Calculated properties

- amorphous In-Ga-Zn-O (In:Ga:Zn = 10:1:1), O atom (bonded to 4 In; 3.81 Å from the defect) at two interstitial H from a split H2 (charge 0; as one H on metal and a hydroxyl; the metals nearest to either H are In at 1.9 Å, In at 2.0 Å, In at 2.5 Å, In at 2.6 Å and In at 2.7 Å): HSE06 on r2SCAN geometries (remark: such values missed their lab check; a learned potential made the glass) ¹⁷O NMR quadrupolar coupling parameter C_Q 3.36 MHz
- a-In-Ga-O (cation ratio In:Ga = 1:2), O atom (bonded to 1 In and 2 Ga; 2.44 Å from the defect) at interstitial H (charge +1; as a hydroxyl; nearest metals Ga at 2.4 Å, In at 2.6 Å, Ga at 3.1 Å, Ga at 3.2 Å and In at 3.2 Å): DFT-r2SCAN (remark: such values missed their lab check; a learned potential made the glass; includes a lasting rearrangement of the glass) ¹⁷O NMR quadrupolar coupling parameter C_Q 4.92 MHz, EFG asymmetry parameter η 0.37
- amorphous In-Ga-Zn-O (In:Ga:Zn = 5:1:3), O atom (bonded to 1 In, 1 Ga and 2 Zn; 2.79 Å from the defect) at an O vacancy (charge 0; the missing O was bonded to 2 In and 2 Zn; nearest metals Zn at 1.5 Å, In at 1.9 Å, In at 2.0 Å, Zn at 2.9 Å and Zn at 3.5 Å): DFT-r2SCAN (remark: such values missed their lab check; a learned potential made the glass; the structure isn't a minimum in HSE06) ¹⁷O NMR quadrupolar coupling parameter C_Q 2.58 MHz, EFG asymmetry parameter η 0.80
- amorphous In-Ga-Zn-O (In:Ga:Zn = 1:4:1), O atom (bonded to 1 In, 1 Ga and 1 Zn; to 1 In, 1 Ga and 2 Zn without the defect; 1.99 Å from the defect) at an O vacancy (charge +2; the missing O was bonded to 1 In and 3 Ga; nearest metals Ga at 2.1 Å, Ga at 2.2 Å, Ga at 2.3 Å, In at 2.5 Å and Ga at 3.1 Å): LAK on r2SCAN geometries (remark: such values missed their lab check; a learned potential made the glass; includes a lasting rearrangement of the glass) ¹⁷O NMR quadrupolar coupling parameter C_Q 4.90 MHz
- a-In-Ga-O (cation ratio In:Ga = 3:1), O atom (bonded to 3 In and 1 Ga; 3.54 Å from the defect) at interstitial H (charge -1; as a hydroxyl; nearest metals In at 2.5 Å, In at 2.5 Å, In at 2.8 Å, In at 3.0 Å and In at 3.3 Å): LAK on r2SCAN geometries (remark: such values missed their lab check; a learned potential made the glass; it may ionize in a larger cell; metals trap two of the electrons, and in HSE06 such forms are almost never as stable as charge +1; includes a lasting rearrangement of the glass) ¹⁷O NMR quadrupolar coupling parameter C_Q 2.06 MHz
- amorphous Ga-Zn oxide (Ga:Zn = 1:1), O atom (of a hydroxyl; neighbours Ga at 1.87 Å (which has 4 O), Zn at 2.00 Å (4 O); H at 0.966 Å; 0.97 Å from the defect) at interstitial H (charge +1; as a hydroxyl; nearest metals Ga at 2.4 Å, Zn at 2.6 Å, Ga at 3.2 Å, Zn at 3.4 Å and Zn at 3.6 Å): LAK on r2SCAN geometries (remark: such values missed their lab check; a learned potential made the glass; includes a lasting rearrangement of the glass; the sign means little, as η is near 1) ¹⁷O NMR quadrupolar coupling parameter C_Q 6.90 MHz, EFG asymmetry parameter η 0.97
- a-In-Ga-O (cation ratio In:Ga = 1:5), O atom (bonded to 3 Ga; to 4 Ga without the defect; 3.33 Å from the defect) at interstitial H (charge +1; as a hydroxyl; nearest metals Ga at 2.5 Å, Ga at 2.6 Å, In at 2.7 Å, Ga at 3.2 Å and Ga at 3.4 Å): DFT-r2SCAN (remark: such values missed their lab check; a learned potential made the glass; includes a lasting rearrangement of the glass) ¹⁷O NMR quadrupolar coupling parameter C_Q 3.55 MHz, EFG asymmetry parameter η 0.45
- amorphous In-Ga-Zn-O (In:Ga:Zn = 3:2:1), O atom (bonded to 2 In and 2 Zn; 3.52 Å from the defect) at an O vacancy (charge 0; the missing O was bonded to 1 In, 2 Ga and 1 Zn; nearest metals Ga at 1.8 Å, In at 1.8 Å, Zn at 2.5 Å, Ga at 2.5 Å and Ga at 3.5 Å): HSE06 on r2SCAN geometries (remark: such values missed their lab check; a learned potential made the glass) ¹⁷O NMR quadrupolar coupling parameter C_Q 3.27 MHz